Calculated properties

Crystal  Symmetry  Case  Theory  Result
CuAu-I ordered In₀.₅Ga₀.₅As  -  (001)-plane biaxial strain: +0.75%  vdW-DF-C09  strain energy E_s 0.782 meV/atom; average in-plane stress (tensile positive) 0.637 GPa
ordered In₀.₂Ga₀.₂Al₀.₆As  R3m  -  PET-MAD-S 1.6 (machine-learned potential)  Hill shear modulus 36.37 GPa; aggregate Young's modulus Y (VRH) 91.81 GPa; c11 118.7 GPa; c12 40.10 GPa; c13 32.58 GPa; c33 131.3 GPa